DFT results

Compound & Space group & Functional & Bulk modulus B [GPa] \\
\hline
La2PtAs & Cmcm & r²SCAN+rVV10 & 78 \\